DFT results

melt-quenched amorphous Ge–Se–S (28 at.% Ge, 16 at.% Se and 56 at.% S); r2SCAN+rVV10 (remark: a learned potential made the glass; this method failed its lab check; its conductivities tend to be low); harmonic (Allen-Feldman) thermal conductivity at 100 K 0.137 W/(m K); harmonic (Allen-Feldman) thermal conductivity at 150 K 0.152 W/(m K); harmonic (Allen-Feldman) thermal conductivity at 200 K 0.160 W/(m K); harmonic (Allen-Feldman) thermal conductivity at 250 K 0.165 W/(m K); harmonic (Allen-Feldman) thermal conductivity at 400 K 0.171 W/(m K); harmonic (Allen-Feldman) thermal conductivity at 500 K 0.173 W/(m K)